When Hf2InS (space group R3m, no. 160) is calculated with GGA-PBEsol (remark: without LO-TO splitting), the highest zone-center phonon frequency is 380 cm⁻¹.

When LaCdAsO (space group P4/nmm, no. 129) (at the lattice parameters of LaZnAsO) is calculated with SevenNet-0 (machine-learned potential) (remark: without LO-TO splitting), the highest zone-center phonon frequency is 477 cm⁻¹.

When SrCaO2 (space group R-3m, no. 166) is calculated with AM05 (remark: without LO-TO splitting), the highest zone-center phonon frequency is 447 cm⁻¹.

We ran PET-OMat-S (machine-learned potential) on ScGaAl2N4 (space group Cmmm, no. 65) (remark: without LO-TO splitting) and found that its highest zone-center phonon frequency is 725 cm⁻¹.